DFT results

[LC-ωPBE-D3(BJ)/SMD//B3LYP-D4] aqueous-phase Si–N bond scission by F⁻/NH₄⁺ in the SiN_x model cluster Si(NH₂)₂(OH)-NHSiH₃, extra explicit H2O: 3, etchant: 1 mol/L, preassociated, mechanism: associative (remark: this method missed its lab check; probably overstates the barrier, as another protonated group would leave first; ωB97M-V's Si-N barriers are far below those from measured etch rates): Gibbs free energy barrier at 25 °C (largest rise from the reactants or any preceding minimum) = 49.2 kJ/mol, per-bond log10 TST rate (rate in s⁻¹) for 1 M preassociated etchant at T = 25 °C = 4.2
[RPBE//r²SCAN+rVV10] clean copper (111) surface, reaction MoO2Cl2 → MoO2Cl* + Cl*, 0.88 nm² periodic slab model (remark: not checked against measurements): ΔE, separated reactants → adsorbed products, annealed surface = 0.17 eV
[r²SCAN+rVV10//rev-vdW-DF2] reaction MoHCp(CO)3* + H* → MoH(CO)3* + CpH* on Mo(110) (remark: the same calculation in rev-vdW-DF2 missed its lab check; only an estimate, as no saddle converged; further bonds break past the saddle): ΔE‡ from the separately adsorbed reactants = 3.47 eV
[HSE06 ΔSCF on r²SCAN+rVV10 geometries] clean Si(100)-p(2×2) with buckled dimers, N atom (bonded to 2 C and Sn; N-C 1.44 to 1.46 Å, N-Sn 2.06 Å; one of 2 alike) of intact adsorbed Sn(NMe2)4, surface coverage 0.85 nm⁻² (remark: its lab check passed, but had no case like this; at best metastable, as a reacted form is lower): N 1s core-level binding energy (CLBE, from the surface's pre-adsorption vacuum level, aligned to one measured peak) = 403.16 eV
[PBE0-D3(BJ)/SMD//B3LYP-D4] Zr–O scission reaction between HCl and a water-solvated zirconium silicate cluster (Zr(OH)₃-OSi(OH)₃), 3 extra explicit H2O, [preassociated etchant] = 1 M, via initial coordination of the entering group to the metal (remark: this method missed its lab check; the vibrations don't confirm a saddle; includes the metal's uptake of water; the metal may hold too few waters; forms with a further bridge, which can be much lower, were left out): ΔG(TS3, Zr–O cleavage) vs. separated reactants at 25 °C = -3.8 kJ/mol
[r²SCAN] amorphous In-Ga-Zn oxide (In:Ga:Zn = 4:2:3), O atom (bonded to 3 In at 2.06 to 2.25 Å), defect-free, quenched sample 6 (remark: such values missed their lab check; a learned potential made the glass): ¹⁷O quadrupolar coupling constant C_Q = -4.41 MHz, EFG asymmetry parameter η = 0.74
[one-shot HSE06 on r²SCAN+rVV10 orbitals and geometries] Pmn21-HfO₂ (polar orthorhombic) as a freestanding (101) slab 6 cation layers thick, 3.4 × 5.1 × 3.8 Å cell setting, bare surfaces identified by the as-cleaved polarization direction (remark: not checked against measurements; the film left that phase as it relaxed, and what it became depends on the search): surface excess energy per unit area relative to the parent crystal, averaged over both sides = 1.106 J/m², energy above the bulk monoclinic (P21/c) polymorph = 437.0 meV per cation
[TASK] a Si vacancy near the interface of HfO2/SiO2 on Si0.75Ge0.25(001) strained to Si, 7.3 Å into the Si0.75Ge0.25 from interface 1, the upper (001) face of Si0.75Ge0.25 against SiO2, at a site bonded to 2 Ge + 2 Si (remark: one site in one model; a metastable level in HSE06; not converged with the cell's size; the same calculation in HSE06 missed its lab check): 0/-1 trap level above the Si₀.₇₅Ge₀.₂₅ valence band edge = 0.31 eV, -1/-2 trap level above the Si₀.₇₅Ge₀.₂₅ valence band edge = 0.72 eV
[RPBE + defect scattering theory] trigonal Pt₂Al₃ in P3̄m1, #164, Al vacancy, Wyckoff position 1a of Al (remark: not checked against measurements; spin-orbit coupling would change it): Tr(Δρ_0)/(3c) (c → 0) = 15.9 μΩ cm per at.%
[optB88-vdW//r²SCAN+rVV10] clean ruthenium (0001) surface, reaction Hf(MeCp)2Me(OMe) → C14H19HfO* + H* (by C-H scission; Hf(MeCp)2Me(OMe) = methoxo(methyl)bis(methylcyclopentadienyl)hafnium) at a full inhibitor layer of pyridine (bound by pyridine → pyridine*; 2.5 per nm²), less one molecule per cell,, 1.57 nm² periodic slab model (remark: not checked against measurements; an unconfirmed saddle): transition-state level, with the zero of energy at the separated reactants = -0.97 eV, activation barrier from the adsorbed state = 0.26 eV, E_TS(inhibited) − E_TS(uninhibited), each at its best site = 0.61 eV
[r²SCAN] diffusion of the Al vacancy along the Σ5 (310)[001] symmetric tilt grain boundary in CsCl-type RhAl (remark: not checked against measurements): ΔE_m ([001]) = 1.06 eV, ΔE_m ([13̄0]) = 3.21 eV, lowest-direction migration energy relative to bulk = -1.16 eV, migration barrier in the easiest direction minus the bulk's, plus the segregation energy = -1.33 eV
[r²SCAN-D4//ωB97X-D3(BJ)] gas-phase bond fission of GeH(NH₂)₂ yielding Ge(NH₂)₂ + H (remark: not checked against measurements): bond dissociation energy at 0 K = 1.30 eV